Q: What does SevenNet-l3i5 (machine-learned potential) give for monoclinic Ba₂BiTaO₆?
A: The volume is 16.2 Å³ per atom.

Task: estimate the GGA-PBE result for Mg₂Zn₂Se₃Te in P3m1.
Answer: volume 26.9 Å³ per atom

Q: What does MACE-MPA-0 (machine-learned potential) give for TiHfCN in R3m (uniaxial strain ε = +2.4% along [1-100])?
A: The volume is 11.1 Å³ per atom.

Q: What does GGA-PBE give for CuAl3 in Pm-3m?
A: The volume is 15.2 Å³ per atom.